Simulation summary

NdAsO4 in I41/a / r2SCAN (remark: 4f levels left out) / calculated minimum direct band gap: 5.01 eV